{"formula": "TaFeP2I2", "sg": "No. 187", "case": "(0001) plane strained biaxially by -1.6%", "xc": "PBE+D3(BJ)", "remark": "doubtful", "energy difference ΔE with respect to the unstrained lattice [meV/atom]": 5.721}
{"formula": "cubic SrTiO3", "sg": "Pm-3m", "case": "+1.2% uniaxial strain along [110]", "xc": "rigid-ion Morse (force field)", "energy difference ΔE with respect to the unstrained lattice [meV/atom]": 1.341, "uniaxial normal stress (compression negative) [GPa]": 2.946}
{"formula": "Zr3CN", "sg": "No. 148", "case": "(0001) plane strained biaxially by -1%", "xc": "PET-OMat-S (machine-learned potential)", "energy difference ΔE with respect to the unstrained lattice [meV/atom]": 2.980, "average in-plane normal stress (+ tensile, − compressive) [GPa]": -3.296}
{"formula": "CoLi2GeO4", "sg": "No. 10", "case": "-1% [010] uniaxial strain", "xc": "rigid-ion Morse (force field)", "energy difference ΔE with respect to the unstrained lattice [meV/atom]": 0.848, "uniaxial normal stress (compression negative) [GPa]": -3.077}
{"formula": "V3Ga3N8", "sg": "No. 6", "case": "+1.5% [001] uniaxial strain", "xc": "PET-OMat-S (machine-learned potential)", "energy difference ΔE with respect to the unstrained lattice [meV/atom]": 0.925, "uniaxial normal stress (compression negative) [GPa]": 1.586}
{"formula": "LiNaS2", "sg": "No. 156", "case": "(0001) plane strained biaxially by +0.75%", "xc": "PET-OMat-S (machine-learned potential)", "energy difference ΔE with respect to the unstrained lattice [meV/atom]": 0.526, "average in-plane normal stress (+ tensile, − compressive) [GPa]": 0.543}
{"formula": "AlSbO4", "sg": "No. 152", "case": "(0001) plane strained biaxially by +1.5%", "xc": "PET-OMAD-S (machine-learned potential)", "energy difference ΔE with respect to the unstrained lattice [meV/atom]": 0.849, "average in-plane normal stress (+ tensile, − compressive) [GPa]": 0.568}
{"formula": "BaSrTi2O6", "sg": "P4mm", "case": "+0.8% biaxial strain in the (001) plane", "xc": "PBE", "energy difference ΔE with respect to the unstrained lattice [meV/atom]": 1.318, "average in-plane normal stress (+ tensile, − compressive) [GPa]": 2.113}
{"formula": "Rb2Se3", "sg": "Cmc21", "case": "-2.25% uniaxial strain along [010]", "xc": "PBEsol", "energy difference ΔE with respect to the unstrained lattice [meV/atom]": 1.171, "uniaxial normal stress (compression negative) [GPa]": -0.504}
{"formula": "MgO", "sg": "No. 225", "case": "(111) plane strained biaxially by +1.5%", "xc": "PBEsol", "energy difference ΔE with respect to the unstrained lattice [meV/atom]": 4.717, "average in-plane normal stress (+ tensile, − compressive) [GPa]": 5.589}
{"formula": "FeCoPtNi", "sg": "Pmmm", "case": "-1.6% biaxial strain in the (001) plane", "xc": "EAM (force field)", "energy difference ΔE with respect to the unstrained lattice [meV/atom]": 2.639, "average in-plane normal stress (+ tensile, − compressive) [GPa]": -2.388}
{"formula": "NbTaO4", "sg": "No. 14", "case": "-3% [100] uniaxial strain", "xc": "SevenNet-0 (machine-learned potential)", "energy difference ΔE with respect to the unstrained lattice [meV/atom]": 3.740, "uniaxial normal stress (compression negative) [GPa]": -3.175}
{"formula": "HgCdAsBr", "sg": "No. 160", "case": "-2.4% [0001] uniaxial strain", "xc": "r²SCAN", "energy difference ΔE with respect to the unstrained lattice [meV/atom]": 2.644, "uniaxial normal stress (compression negative) [GPa]": -1.114}
{"formula": "Ni6PtFe", "sg": "No. 123", "case": "(110)-plane biaxial strain: +1%, cell clamped out of plane", "xc": "SevenNet-l3i5 (machine-learned potential)", "energy difference ΔE with respect to the unstrained lattice [meV/atom]": 3.501, "average in-plane normal stress (+ tensile, − compressive) [GPa]": 4.786}
{"formula": "Pd5Pt5Ba2", "sg": "No. 65", "case": "(001) plane strained biaxially by -0.75%", "xc": "PET-OMat-S (machine-learned potential)", "energy difference ΔE with respect to the unstrained lattice [meV/atom]": 1.269, "average in-plane normal stress (+ tensile, − compressive) [GPa]": -1.379}
{"formula": "Sc2O3", "sg": "No. 164", "case": "+3.6% [11-20] uniaxial strain, lateral dimensions fixed", "xc": "rigid-ion Morse (force field)", "energy difference ΔE with respect to the unstrained lattice [meV/atom]": 12.14, "uniaxial normal stress (compression negative) [GPa]": 8.842}
{"formula": "Al2GaN3", "sg": "No. 8", "case": "+3% [100] uniaxial strain, lateral dimensions fixed", "xc": "PET-MAD-S 1.6 (machine-learned potential)", "energy difference ΔE with respect to the unstrained lattice [meV/atom]": 10.51, "uniaxial normal stress (compression negative) [GPa]": 10.17}
{"formula": "LiZnN", "sg": "F-43m", "case": "+1.6% biaxial strain in the (110) plane, other dimensions held", "xc": "PBEsol", "energy difference ΔE with respect to the unstrained lattice [meV/atom]": 4.222, "average in-plane normal stress (+ tensile, − compressive) [GPa]": 4.576}
{"formula": "Al3CuAg", "sg": "No. 8", "case": "+1.6% [100] uniaxial strain", "xc": "EAM (force field)", "remark": "doubtful: it relaxed to a cell whose proportions differ from the given one's by over 8%", "energy difference ΔE with respect to the unstrained lattice [meV/atom]": 1.410, "uniaxial normal stress (compression negative) [GPa]": 1.720}
{"formula": "half-Heusler NiHfSi", "case": "+2.25% [001] uniaxial strain", "xc": "optB86b-vdW", "energy difference ΔE with respect to the unstrained lattice [meV/atom]": 5.318, "uniaxial normal stress (compression negative) [GPa]": 4.746}
{"formula": "Ru2HgSi", "sg": "P4/mmm", "case": "+1.2% uniaxial strain along [110]", "xc": "PET-MAD-S 1.6 (machine-learned potential)", "energy difference ΔE with respect to the unstrained lattice [meV/atom]": 1.364, "uniaxial normal stress (compression negative) [GPa]": 2.368}
{"formula": "BaSrZr2O6", "sg": "Imm2", "case": "+1.2% uniaxial strain along [001]", "xc": "SevenNet-l3i5 (machine-learned potential)", "energy difference ΔE with respect to the unstrained lattice [meV/atom]": 1.445, "uniaxial normal stress (compression negative) [GPa]": 2.598}
{"formula": "HgZnS2", "sg": "No. 115", "case": "+1.5% [100] uniaxial strain", "xc": "PBEsol", "energy difference ΔE with respect to the unstrained lattice [meV/atom]": 0.901, "uniaxial normal stress (compression negative) [GPa]": 0.964}
{"formula": "hexagonal Na3Sb", "sg": "No. 194", "case": "(11-20) plane strained biaxially by +1.2%", "xc": "SevenNet-l3i5 (machine-learned potential)", "energy difference ΔE with respect to the unstrained lattice [meV/atom]": 0.926, "average in-plane normal stress (+ tensile, − compressive) [GPa]": 0.402}
{"formula": "VZrTe8", "sg": "No. 89", "case": "+0.5% [110] uniaxial strain", "xc": "PET-OMat-S (machine-learned potential)", "energy difference ΔE with respect to the unstrained lattice [meV/atom]": 0.137, "uniaxial normal stress (compression negative) [GPa]": 0.279}
{"formula": "GaIn3Te4", "sg": "No. 97", "case": "(110) plane strained biaxially by +3%", "xc": "LDA", "energy difference ΔE with respect to the unstrained lattice [meV/atom]": 10.62, "average in-plane normal stress (+ tensile, − compressive) [GPa]": 1.825}
{"formula": "Si3Ge2Sn", "sg": "No. 156", "case": "(10-10) plane strained biaxially by -2.4%", "xc": "GFN1-xTB (tight binding)", "energy difference ΔE with respect to the unstrained lattice [meV/atom]": 11.56, "average in-plane normal stress (+ tensile, − compressive) [GPa]": -3.214}
{"formula": "TiNbMo2", "sg": "C2/m", "case": "+1.5% shear strain between [001] and [010]", "xc": "PET-OMat-S (machine-learned potential)", "energy difference ΔE with respect to the unstrained lattice [meV/atom]": 0.619, "shear stress component [GPa]": 0.806}
{"formula": "Nb2WVO8", "sg": "Cmm2", "case": "-4.5% biaxial strain in the (001) plane, other dimensions held", "xc": "SevenNet-l3i5 (machine-learned potential)", "energy difference ΔE with respect to the unstrained lattice [meV/atom]": 61.40, "average in-plane normal stress (+ tensile, − compressive) [GPa]": -19.77}
{"formula": "MoW3S4Se4", "sg": "No. 156", "case": "(0001) plane strained biaxially by -3%", "xc": "PBE+D3(BJ)", "energy difference ΔE with respect to the unstrained lattice [meV/atom]": 29.99, "average in-plane normal stress (+ tensile, − compressive) [GPa]": -8.916}
{"formula": "bcc W", "case": "(110) plane strained biaxially by -0.5%", "xc": "SevenNet-l3i5 (machine-learned potential)", "energy difference ΔE with respect to the unstrained lattice [meV/atom]": 0.997, "average in-plane normal stress (+ tensile, − compressive) [GPa]": -1.978}
{"formula": "Sr5Si3", "sg": "I4/mcm", "case": "+1.5% biaxial strain in the (001) plane", "xc": "r²SCAN", "energy difference ΔE with respect to the unstrained lattice [meV/atom]": 2.476, "average in-plane normal stress (+ tensile, − compressive) [GPa]": 0.883}